Simulation summary

With LDA, we obtain for GeHfSi₃Ta (space group Cm, No. 8) (remark: doubtful: it includes the strain energy of another functional's geometry) a formation energy from the elements of -0.4 eV/atom. Calculations on ordered Sn₁.₅Ge₁.₅N₄ (space group Pm, No. 6) (+3% biaxial strain in the (001) plane) with PET-MAD-S 1.6 (machine-learned potential) yield a strain energy E_s of 16.32 meV atom⁻¹ and an average in-plane normal stress (+ tensile, − compressive) of 5.950 GPa. With PBE+D3(BJ), we obtain for diphosphorus triselenide (P₂Se₃) (space group P2₁/c, No. 14) (-1.2% uniaxial strain along [100]) a unit-cell parameter a of 5.434 angstrom, a unit-cell edge length b of 13.32 angstrom, a cell parameter along the c axis of 8.213 angstrom, a density of 4.101 g/cm3, a nearest-neighbor distance averaged over all atoms of 2.303 angstrom and a shortest P–neighbor distance in the first coordination shell of 2.294 angstrom. With MACE-MPA-0 (machine-learned potential), we obtain for GdScFe4 (space group F-43m) (at 3 GPa) (remark: not the ground state) a cell volume per atom of 15 Å³ per atom. With PBE, we obtain for ordered Hf₀.₄Ti₀.₆C (space group R-3m, No. 166) (+0.5% biaxial strain in the (0001) plane) a DOS near E_F (about ±0.2 eV) of 0.158 states/eV per atom, a strain energy E_s of 0.895 meV atom⁻¹ and an average in-plane normal stress (+ tensile, − compressive) of 2.565 GPa. Calculations on BaCaTi2O6 (space group P4/mmm) (+1% biaxial strain in the (001) plane) with HSE06+D3(BJ) yield a calculated minimum direct band gap of 3.531 eV. Calculations on As₄AuGd₂ (space group P-4m2, No. 115) with PBEsol yield a density of 8.996 g/cm3, a nearest-neighbor distance averaged over all atoms of 2.727 angstrom, a unit-cell parameter a of 3.952 angstrom, a cell parameter along the c axis of 9.588 angstrom and a d_avg (As site to first-shell neighbours) of 3.102 angstrom. With MACE-MPA-0 (machine-learned potential), we obtain for B13C2 (space group R-3m) (+0.75% biaxial strain in the (10-10) plane) a strain energy E_s of 0.954 meV atom⁻¹ and an average in-plane normal stress (+ tensile, − compressive) of 2.737 GPa.